First-principles data

[DFT-r2SCAN] rhombohedral NiAgAl3 (11-20) surface [R3m, #160], film thickness 5.7 Å: mean distance to the nearest neighbour = 2.526 Å, distance between the film's outermost nuclei = 4.231 Å, shortest distance between two atoms = 2.286 Å
[r²SCAN+D3(BJ)] Bi2In2Sb2Te9 [Cm], sheet, 1 layer: mean distance to the nearest neighbour = 2.984 Å, height between the outermost atoms = 7.434 Å, lattice constant a = 4.288 Å, lattice constant b = 22.24 Å